monoclinic ordered Hf0.5Ti0.5MoN (Pm), neutral Ti-on-Hf antisite defect (Ti_Hf), cell size N_atoms = 24 by TM -> mean density of states in a window of roughly ±0.4 eV centred on EF 0.476 states/eV per atom
tetragonal InMgPt4La4 (P4/m) by HSE03 (remark: doubtful: it includes the strain energy of another functional's geometry) -> formation energy referenced to the P4/mbm phases of La2Pt2In and La2Pt2Mg -1.386 meV atom⁻¹
langasite-type Ba3Ga3Si2NbO14, Ge atom occupying a Si lattice site (Ge_Si), sublattice concentration 1/4 by r²SCAN+rVV10 -> substitution energy 3.76 eV
hexagonal Ga2In3Ba3 (P63/mmc), neutral Ga vacancy (V_Ga), cell size N_atoms = 32 by HSE06 -> mean density of states in a window of roughly ±0.4 eV centred on EF 0.420 states/eV per atom
LiTl2TiCl6, (10-10) film, about 12 Å thick (on the ordered crystal's own axes), with F for the outermost Cl by HSE06 (remark: doubtful: the result may have an error that comes from the set-up or the analysis) -> largest local magnetic moment (spin contribution) 0.712 μ_B
trigonal CdYCsBr6 (P312) by PBEsol -> heat of formation -1.69 eV atom⁻¹
Zr6AuAg (I4/mmm), (100) surface, 4.5 Å film by HSE06 -> theoretical band gap Eg 0.00 eV
trigonal Ag3Au2La4 (P-3m1) by PBEsol -> mean density of states in a window of roughly ±0.2 eV centred on EF 0.742 states/eV per atom, VRH shear modulus G 18.21 GPa, Young's modulus E in the Hill approximation 49.91 GPa, stiffness matrix element C11 108.0 GPa, stiffness matrix element C12 70.98 GPa, stiffness matrix element C13 42.26 GPa